First-principles data

Crystal	Space group	Functional	Volume per atom [A^3/atom]
Ni$_5$B$_3$	Amm2, No. 38	DFT (r2SCAN)	8.5
Mn$_4$Tl$_4$KCs$_7$Br$_8$Cl$_{16}$	C2, No. 5	r²SCAN+rVV10	31.2